Computed values

ordered GeTe0.5Se0.5 [#160] by hybrid DFT (HSE06) => calculated direct band gap 0.90 eV